First-principles data

1. Ta₃GaC₂ (P6₃/mmc, #194), neutral missing Ta atom (v_Ta) (3-fold site), 48-atom cell, from the pure elements: GGA-PBEsol energy of formation 3.50 eV
2. Hf₂Pd (Fd3̄m, #227), neutral missing Hf atom (v_Hf) (6-fold site), 24-atom cell, Pd-rich: r²SCAN+SOC energy of formation 2.07 eV
3. CuCd2InSe4 (Cm), neutral Cd-on-In antisite, 32-atom cell, from the pure elements: HSE (remark: doubtful: it includes the strain energy of another functional's geometry) energy of formation 0.78 eV
4. Pb₇S₂Se₂Te₃ (C2/m, #12), neutral missing Pb atom (v_Pb) (site 1 of 4), 42-atom cell, from the pure elements: SCAN+rVV10 (remark: doubtful: it includes the strain energy of another functional's geometry) energy of formation 2.27 eV
5. CdHg₂S₃ (C2, #5), neutral Cu in an interstitial position (Cuᵢ), 24-atom cell, from the pure elements: rVV10 energy of formation 1.14 eV
6. ZrTiW₂Si₈ (C222, #21), neutral missing Si atom (v_Si) (next to 9 Si, 1 Ti, 2 W and 2 Zr), 24-atom cell, from the pure elements: r²SCAN energy of formation 1.44 eV
7. TiPt2S2Se4 (P-3m1), neutral S vacancy, 36-atom cell, from the pure elements: PET-OMat-S (machine-learned potential) (remark: doubtful: it includes the strain energy of another functional's geometry) energy of formation 1.89 eV
8. Mg₃CdZn₂O₆ (C222, #21), neutral missing Mg atom (v_Mg) (site 1 of 2), 48-atom cell, from the pure elements: r²SCAN+D3(BJ)-ATM (remark: doubtful: it includes the strain energy of another functional's geometry) energy of formation 9.02 eV
9. VCu5Al2 (Pmmm), neutral Al-on-Cu antisite (next to 8 Cu), 32-atom cell, from the pure elements: r²SCAN+rVV10 energy of formation -0.21 eV
10. Nb₅Pt₄Cu (P4/mmm, #123), neutral missing Pt atom (v_Pt) (site 1 of 2), 40-atom cell, from the pure elements: PET-OMAD-S (machine-learned potential) energy of formation 3.29 eV
11. Nb₅Au₂ (I4/mmm, #139), neutral Au-on-Nb antisite (Au_Nb) (next to 14 Nb), 35-atom cell, Au-rich: r²SCAN+SOC (remark: doubtful: it includes the strain energy of another functional's geometry) energy of formation -0.14 eV
12. SnGe₁₃ (P1, #1), neutral Ge self-interstitial (Geᵢ), 28-atom cell, Sn-rich: PET-OMat-S (machine-learned potential) energy of formation 2.64 eV